Calculated properties

Calculations on the etch step (*O)3SiF + HCl(g) + NH3(g) → (*O)2SiClF + *OH + NH3(g) (HCl breaking the Si-O back bond, with NH3 as the proton's relay) on (101)-oriented α-cristobalite SiO$_2$ with 4.9 single surface silanol groups per square nanometer (A$_{cell}$ = 1.63 nm²) with HSE06-D3(BJ)//r2SCAN+rVV10 with a CCSD(T) cluster correction (remark: r2SCAN+rVV10 missed its lab check on barriers; a higher saddle may lie on the way; the product is barely a minimum; the saddle covers only a later part of the step; the saddle covers only part of the step) yield a reverse barrier (from the adsorbed products) of 0.07 eV. With RPBE//r2SCAN+rVV10, we obtain for the reaction Ru(EtCp)2 → Ru(EtCp)* + EtCp* (dissociative adsorption) on clean Ru(0001) (in-plane supercell area 1.01 nm²) (remark: r2SCAN+rVV10 missed its lab check on barriers; a higher saddle may lie on the way; crowded by its periodic images; the saddle covers only a later part of the step; the saddle covers only part of the step) a reverse barrier of 1.37 eV. With HSE06-D3(BJ)//r2SCAN+rVV10, we obtain for the etch step *OH + *OH → *O + H2O(g) (H2O forming from OH and a neighbouring OH; once the site has reacted with 2 HF) on m-HfO$_2$($\bar{1}$11), clean surface (1.31 nm² slab cell) (remark: not checked against measurements; a higher saddle may lie on the way; the initial surface may have a lower form; the reference surface relaxed to a lower form; the saddle covers only a later part of the step; the saddle covers only part of the step) a reverse barrier (from the adsorbed products) of 0.48 eV. Calculations on the reaction N-H* + B2H6 → N-B2H5* + H2 (first ligand exchange) on β-Si3N4(0001) with 6.0 NH2 and 6.0 NH per nm² (1.50 nm² cell) with rev-vdW-DF2//r2SCAN+rVV10 (remark: r2SCAN+rVV10 missed its lab check on barriers; a higher saddle may lie on the way; other bonds change too; the saddle covers only a later part of the step; the saddle covers only part of the step) yield a reverse barrier (from the adsorbed products) of 1.64 eV.